With RPBE//r2SCAN+rVV10, we obtain for the etch step H2O2(g) → H2O (near the surface, with no covalent bond to it) + O (on the site's own Si and its neighbour Si), with the surface's Si-Si (the named bond) parted (the first reaction of H2O2 near the Si-Si chain bond of (*Si)(*SiH)Si(OH)2; once the site has reacted with 1 H2O) on Si(110), with one H on each top Si atom (1.25 nm² cell) (remark: r2SCAN+rVV10 missed its lab check on barriers; another bond may react more easily) a barrier height ΔE‡ above the adsorbed pre-reaction complex of 0.79 eV, an ETS (relative to separated reactants) of 0.61 eV and an activation energy of the reverse reaction of 5.20 eV.
With HSE06-D3(BJ)//r2SCAN+rVV10, we obtain for the etch step (*N)3SiF + HF(g) + NH3(g) → (*N)2SiF2 + *NH + NH3(g) (HF breaking the Si-N back bond, with NH3 as the proton's relay) on NH2/NH-terminated β-Si3N4(10-10) (4.5 NH2/nm², 4.5 NH/nm²) (A_cell = 1.32 nm²) (remark: r2SCAN+rVV10 missed its lab check on barriers) a barrier height ΔE‡ above the adsorbed pre-reaction complex of 1.33 eV, an ETS (relative to separated reactants) of -0.08 eV and a backward activation energy Ea,b (adsorbed products as reference) of 0.59 eV.
With RPBE//r2SCAN+rVV10, we obtain for the reaction Si2Cl6 → SiCl3* + SiCl3* (dissociative adsorption; SiCl3 = trichlorosilyl) on wurtzite-structured ZnO(10-10) with no adsorbates (in-plane supercell area 1.34 nm²) (remark: r2SCAN+rVV10 missed its lab check on barriers) a ΔE‡ (from the adsorbed state) of 0.31 eV, a TS energy vs. separated reactants of 0.88 eV, a reverse reaction barrier of 1.77 eV and an overall reaction barrier, maximum energy rise from any state to a subsequent state of 0.88 eV.
Calculations on the etch step (*Ge)(*GeH)2GeH + HBr(g) → (*GeH)2GeHBr + *GeH (HBr breaking the Ge-Ge back bond) on Ge(110), with one H on each top Ge atom (1.36 nm² cell) with RPBE//r2SCAN+rVV10 (remark: r2SCAN+rVV10 missed its lab check on barriers) yield a barrier height ΔE‡ above the adsorbed pre-reaction complex of 2.26 eV, an ETS (relative to separated reactants) of 2.30 eV, an activation energy of the reverse reaction of 2.14 eV and an effective barrier (largest energy rise from an earlier to a later state along the pathway) of 2.30 eV.
Calculations on the reaction In(CH3)3(g) + NH2* → NH(In(CH3)2)* + CH4(g) (exchange with a surface group; the two bonds swap partners) at a surface In atom on otherwise clean InN(10-10) (a neighbouring N bears H, 1.61 nm² cell) with HSE06-D3(BJ)//r2SCAN+rVV10 (remark: not checked against measurements; other bonds change too; the surface rearranged as it relaxed) yield a reaction barrier referenced to the starting point of the path of 1.78 eV, a TS energy vs. separated reactants of -0.70 eV and an energy barrier of the reverse surface reaction, from adsorbed products of 1.50 eV.
With r2SCAN+rVV10, we obtain for the etch step (*O)SiF3 + H2O(g) → *OH + SiF3(OH)(g) (H2O breaking the last Si-O back bond; once the site has reacted with 1 HF) on α-quartz SiO2(0001) with 9.7 F per nm² (1.44 nm² cell) (remark: this method missed its lab check on barriers) a barrier height ΔE‡ above the adsorbed pre-reaction complex of 1.11 eV, an ETS (relative to separated reactants) of 0.76 eV and a backward activation energy Ea,b (adsorbed products as reference) of 1.09 eV.
With rev-vdW-DF2//r2SCAN+rVV10, we obtain for the etch step (*Ge)2(*SiCl)GeCl → the surface without it + GeCl2(g) (GeCl2 leaving, with its neighbour's Cl; once the site has reacted with 1 Cl2) on bare (100) surface of Si0.5Ge0.5, p(2×2) reconstructed with tilted dimers (A_cell = 1.22 nm²) (remark: r2SCAN+rVV10 missed its lab check on barriers; for the first to leave a perfect terrace; one random arrangement of the alloy; the products lie above the transition state; the saddle covers only part of the step; the saddle may be that of another motion) an activation energy barrier of 2.27 eV and an overall energy barrier (largest increase from any state to a subsequent one, including desorption) of 3.99 eV.
With RPBE//r2SCAN+rVV10, we obtain for the ligand transfer F* + Hacac → acac* + HF, which hands acac to a top Zn atom (originally bonded to 5 F) on (110) facet of ZnF2 (1.65 nm² slab cell) (remark: r2SCAN+rVV10 missed its lab check on barriers; a lower path may exist) a barrier height measured from the adsorbed state of 0.96 eV, an ETS relative to the separated reactants of 0.81 eV and a transition-state energy relative to the adsorbed products of 0.06 eV.